Calculated properties

wolframite-type NiO4W (ferromagnetic (001) planes stacked antiferromagnetically) was studied in BLYP (remark: doubtful: it includes the strain energy of another functional's geometry), where its energy with respect to the ferromagnetically initialized state equals -11.74 meV per Ni atom. Within LDA, Ni8CN in P4/mmm (no spin) (remark: doubtful: it includes the strain energy of another functional's geometry) is found to have an energy with respect to the ferromagnetically initialized state of 0.55 meV per Ni atom. Within PW91+U, ordered Zn0.5Cd0.5Ni2O4 in F-43m, #216 (treated as non-magnetic) is found to have an energy with respect to the ferromagnetically initialized state of 930.7 meV per Ni atom. Within rSCAN, Ni2SiO4 in Fd-3m (no spin) (remark: doubtful: it includes the strain energy of another functional's geometry) is found to have an energy with respect to the ferromagnetically initialized state of 1574 meV per Ni atom.